First-principles data

[HSE06 on r2SCAN geometries] amorphous InGaZnO4 with a low mass density of 5.24 g cm⁻³, In atom (bonded to 6 O; 2.78 Å from the defect) at interstitial H (charge +1; as a hydroxyl; nearest metals Zn at 2.5 Å, Zn at 2.5 Å, In at 2.8 Å, In at 2.8 Å and Ga at 2.9 Å) (remark: such values missed their lab check, which had only other elements; a learned potential made the glass; includes a lasting rearrangement of the glass): quadrupole coupling C_Q of ¹¹⁵In = -319 MHz
[HSE06 (partly with r2SCAN force constants) + T-matrix and Boltzmann transport] 3C-SiC [F-43m], F on C's site, charge +3, no free-carrier scattering, 1e20 defects/cm³ (remark: the same calculation in r2SCAN missed its lab check on dopants that give free carriers; the defect's scattering is probably a little low; rough, as a distortion around the defect is nearly unstable): mean phonon-defect scattering rate (2 THz) = 1.3 ns⁻¹, mean phonon-defect scattering rate (3 THz) = 28 ns⁻¹, mean phonon-defect scattering rate (4 THz) = 270 ns⁻¹, mean phonon-defect scattering rate (6 THz) = 19 ns⁻¹, mean phonon-defect scattering rate (8 THz) = 100 ns⁻¹, mean phonon-defect scattering rate (12 THz) = 79 ns⁻¹
[PBEsol ΔSCF on r2SCAN+rVV10 geometries] amorphous Al2O3 with 7.2 OH per nm², C atom (bonded to 2 O and C) of intact adsorbed tBuCOOH, coverage 0.90 per nm² (remark: one small patch, and a learned potential made the glass; the surface is metastable, as it has a lower form; less sure, as electrons probably drifted into a level that the hole pulls down): core-level C 1s binding energy (from the vacuum level of the adsorbate-free surface, calibrated to one measured line) = 294.48 eV
[r2SCAN+rVV10] α-cristobalite SiO2(101) with 4.9 single silanols per nm², band of the O-H stretch of hydrogen-bonded OH bonded to Si (the 2nd highest in wavenumber of 3 such; one mode per cell) at the reacting site after the step O-H* + Si(nPr)(OMe)3 → O-Si(nPr)(OMe)2* + MeOH, 1.6 nm² cell (remark: not checked against measurements; the product may have lower forms): infrared intensity (per cell, field normal to the surface) = 130 km/mol